Calculated properties

Q: What does GGA-PBEsol give for the (110) surface of Zr2NbPd in P4/mmm (9.5 Å film)?
A: The theoretical E_gap is 0.00 eV.

Task: estimate the r2SCAN+D4 result for a sheet of Ag2CdP2S6 in C2/c (2 layers).
Answer: CBM depth below vacuum 3.93 eV

Q: What does r²SCAN give for an iron-on-iridium substitution in Co3Ir2 in I4/mmm (1/10 substitution) (remark: doubtful: it relaxed to a cell whose proportions differ from the given one's by over 8%)?
A: The energy of substitution is -0.38 eV.

Q: What does SCAN give for the (110) face of WNbGe4 in C2/m (film thickness 6.2 Å)?
A: The electronic DOS in a window of about ±0.2 eV centered on the Fermi energy is 0.575 states/eV per atom.